Within DFT-LDA, a neutral H interstitial in cadmium oxide (space group P63mc) (32-atom supercell) is found to have a computed E_LUMO − E_HOMO of 0.000 eV.

SnSi2Ge3 (110) (space group C2/m) (7.9 Å slab, dangling bonds saturated with H) was studied in DFT-LDA, where its CBM depth below vacuum equals 3.39 eV.

Mg2BrI3 (space group Pm) was studied in PET-MAD-S 1.6+D3(BJ) (machine-learned potential), where its E_form equals -1.58 eV atom⁻¹.

Within HISS, HfIrCoAl (110) (space group F-43m) (film 8.7 angstroms in thickness) (remark: doubtful: it includes the strain energy of another functional's geometry) is found to have a specific surface energy of 2.44 J m⁻².

BaCaZnP2 (space group Cmc21) was studied in optPBE-vdW, where its me* equals 0.34 m₀.

A neutral Zn vacancy (site 2 of 3) in Mg2Zn3S2Te3 (space group Cm) (30-atom cell, from the pure elements) was studied in DFT-LDA (remark: doubtful: it includes the strain energy of another functional's geometry), where its E_form equals 2.44 eV.

CsRbNa4AsP (space group C2) was studied in DFT (PBEsol), where its E_form equals -0.32 eV atom⁻¹.

TiV2C (space group Cmcm) was studied in SevenNet-0 (machine-learned potential), where its volume equals 11.6 A^3/atom.

Within HSEsol+SOC, AgBiOSe (101) (space group P4/nmm) (film 3.7 angstroms in thickness) (remark: doubtful: it includes the strain energy of another functional's geometry) is found to have a specific surface energy of 0.42 J m⁻².

Zn3Cd3S2SeTe3 (space group Cm) was studied in OFR2, where its reciprocal of the direction-averaged inverse hole effective mass equals 0.236 m₀ and its excess enthalpy over a mechanical mixture of Cm Cd6S2SeTe3 and Cm Zn6S2SeTe3 equals 1.711 meV per atom.

The (101) surface of MoSi2-type Ti2Pd (space group I4/mmm) (11.8 Å film) was studied in AM05, where its work function φ equals 2.67 eV.

Within TASK, Sr2Cu6As5 (101) (space group I4/mmm) (film 8.2 angstroms in thickness) (remark: doubtful: the cells may differ in a second way, such as a distortion that only some of them made, so their differences needn't come from the stated change) is found to have a work function φ of 4.17 eV.